Computed values

Within LAK on r2SCAN geometries, a Ga atom (bonded to 5 O; 3.39 Å from the defect) at interstitial H (charge -1; as H on metal; nearest metals Ga at 1.7 Å, In at 2.0 Å, In at 2.4 Å, In at 3.2 Å and Ga at 3.4 Å) in InGaZnO$_{4}$ (amorphous, low density, 4.75 g/cm³) (remark: such values missed their lab check; a learned potential made the glass; usually not the lowest form at this charge) is found to have a ⁷¹Ga C_Q of 13.3 MHz.